Calculated properties

1. Co (cobalt) [P63/mmc], self-supporting film (orientation (11-20), thickness 0.49 nm), 4 atomic layers: RPBE on rescaled PBEsol geometries max. site magnetic moment 1.89 μ_B, minimum atomic magnetic moment m_min (negative when opposite to the largest moment) 1.69 μ_B, sum of local magnetic moments per 8-atom cell 14.32 μ_B